Computed values

Within RPBE on r2SCAN geometries, La diffusion via vacancies in TaB2 (space group P6/mmm) (on Ta's site, paired with a vacancy of Ta) (remark: not checked against measurements) is found to have a solute–vacancy binding energy (positive = attractive) of -0.01 eV.

Within optB86b-vdW on r2SCAN geometries, Bi diffusion via vacancies in TiC (space group Fm-3m) (on C's site, paired with a vacancy of C) (remark: not checked against measurements) is found to have a solute–vacancy binding energy (positive = attractive) of 0.16 eV.